Computed values

Formula  Symmetry  Method  Result
Ca2Mg2As3  C2/m, no. 12  r2SCAN meta-GGA  volume per atom 23.7 Å³/atom
MoAlB MAB phase  Cmcm, no. 63  r2SCAN meta-GGA  unsigned quadrupole coupling constant (QCC) of Al 4.28 MHz; highest Al NQR frequency 1.22 MHz; electric field gradient V_zz at B 0.32 ×10²¹ V/m²; boron electric field gradient (EFG) asymmetry parameter 0.62; unsigned quadrupole coupling constant (QCC) of B 0.313 MHz; highest B NQR frequency 0.166 MHz
NaTlGeO4  Pnma, no. 62  r2SCAN meta-GGA  electric field gradient V_zz at Ge -4.89 ×10²¹ V/m²; germanium electric field gradient (EFG) asymmetry parameter 0.67; unsigned quadrupole coupling constant (QCC) of Ge 23.2 MHz; highest Ge NQR frequency 3.72 MHz
Na2Co(PO4)F  P63/m, no. 176  r²SCAN+U  net magnetization 0.00 μB/atom